Calculated properties

Q: What does r²SCAN give for GaTa2 in I4/mcm?
A: The E_form is -0.31 eV atom⁻¹.

Task: estimate the r²SCAN+U result for Ba2Ag2CuZnF14 in C2/c.
Answer: E_form -2.42 eV atom⁻¹

Q: What does r²SCAN give for Sn4BiAc3O14 in R-3m?
A: The E_form is -2.48 eV atom⁻¹.

Task: estimate the r²SCAN result for Na2NbSe3 in P-1.
Answer: E_form -1.15 eV atom⁻¹

Task: estimate the r²SCAN+rVV10 result for C32H28F6N8O4Zn in P-1.
Answer: E_form -0.32 eV atom⁻¹

Q: What does r²SCAN give for AmPuRa2O6 in Fm-3m?
A: The E_form is -3.13 eV atom⁻¹.

Q: What does r²SCAN+rVV10 give for GdICl2 in C2/m?
A: The E_form is -2.28 eV atom⁻¹.

Task: estimate the r²SCAN result for RhCr2TlO8 in P-3m1.
Answer: E_form -1.52 eV atom⁻¹